First-principles data

[GeCl2(OH)]- in aqueous media, trigonal pyramidal, singlet
functional: ωB97M-V/SMD//B3LYP-D4 with no outer waters
Ge IAO atomic charge: 0.61 e
average IAO charge per Cl ligand: -0.54 e
partial charge on the hydroxide ligand from intrinsic atomic orbital analysis: -0.53 e
net atomic charge of the most positive H from IAO population analysis: 0.381 e